Computed values

CuAu5Ga2Bi2 [P3m1]; DFT (PBEsol); density of states within about 0.2 eV of the Fermi level: 0.355 states/eV per atom
cubic niobium-three-tin, -2% biaxial strain in the (110) plane; HSE12s; energy relative to the unstrained cell: 1.483 meV/atom; mean in-plane stress, positive in tension: -4.248 GPa
TaW3Cu2 [Cmmm], +3% uniaxial strain along [010], other dimensions held; DFT (r2SCAN); mean distance to the nearest neighbour: 2.661 Å; shortest distance from Cu to its first shell of neighbours: 2.633 Å; longest distance from Cu to its first shell of neighbours: 3.255 Å
Fe5Co4Ni [P4/mmm]; DFT (PBEsol); volume: 11.0 Å³/atom
WPt2Se3Te3 [Cm], at 4 GPa; rVV10; volume: 23.3 Å³/atom
ordered Ga0.5In0.5N [P-3m1]; rev-vdW-DF2; formation energy: -0.01 eV/atom
PdTa2O6 [P-421m]; PBEsol+DMFT; largest lasting moment of a d shell in the paramagnet: 1.645 μB; largest instantaneous moment of a d shell: 1.754 μB
β-antimony sesquioxide, -1.5% uniaxial strain along [001]; PET-MAD-S 1.6 (machine-learned potential); energy relative to the unstrained cell: 1.120 meV/atom; uniaxial stress, positive in tension: -1.420 GPa